DFT results

## silicon dioxide (C2/c), -3% uniaxial strain along [010]
HSE06 hybrid DFT results
calculated energy band gap: 7.57 eV
measured: unstrained SiO2 (phase not stated): band gap = 8.6 eV (bulk)

## W₂ZrS₆ (P3m1), -1.5% biaxial strain in the (0001) plane
DFT-LDA results
remark: doubtful
N(E) within ~0.2 eV of E_F: 0.129 states/eV per atom